{"compound": "pre-reaction complex of the gas-phase ligand exchange PtHF5 + BH3 → PtH2F4 + BH2F", "system": "spin triplet", "method": "ωB97X-D3(BJ)", "Pt-F distance (bond that the reaction breaks) [Å]": 2.35, "Pt-F Mayer bond order (bond that the reaction breaks)": 0.08, "B-H distance (bond that the reaction breaks) [Å]": 1.28, "B-H Mayer bond order (bond that the reaction breaks)": 0.67, "Pt-H distance (bond that the reaction forms) [Å]": 3.34, "Pt-H Mayer bond order (bond that the reaction forms)": 0.00}